orthorhombic TlLiK2Sb2 (space group Ibam) | r2SCAN+rVV10 | theoretical bandgap energy: 0.00 eV
triclinic Np3LiK2S8 (space group P1) | HSE06 | theoretical bandgap energy: 1.50 eV
monoclinic Au7Mn3 (space group C2/m) | r²SCAN | theoretical bandgap energy: 0.00 eV
monoclinic ThFr2F7 (space group C2/c) | r²SCAN | theoretical bandgap energy: 0.80 eV